DFT results

Compound	Case	Functional	Remark	Result
zircon-type ZrSiO4	La-for-Zr substitution neighboring a La-for-Zr substitution (La(Zr)–La(Zr)), q = +2, S = 2, approximate C2 symmetry	PBEsol on HSE06 geometries	the defect's images may have set the spin's place	combined contribution of all lanthanum atoms to the net spin magnetisation 0.03 electrons; combined contribution of all oxygen atoms to the net spin magnetisation 4.07 electrons; combined contribution of all silicon atoms to the net spin magnetisation -0.04 electrons; combined contribution of all zirconium atoms to the net spin magnetisation -0.07 electrons
bare monoclinic HfO2(-111)	one impact of a neutral 50 eV Ar atom, incident at 75° from the normal, on a line that passes 0.52 Å from O at the top and 1.84 Å from Hf 0.9 Å below the top, slab at 0 K	r2SCAN molecular dynamics	not checked against measurements; one trajectory, not a mean	N_broken, slab bonds still broken between remaining atoms after relaxing 3; number of new bonds in the slab between the atoms that remain, after relaxing 3